Task: estimate the SevenNet-0+D3(BJ) (machine-learned potential) result for SiSSe [C2/m] (under biaxial strain of -4.5% in the (001) plane, other dimensions fixed) (remark: without LO-TO splitting).
Answer: highest-frequency Γ mode without LO–TO splitting 593 1/cm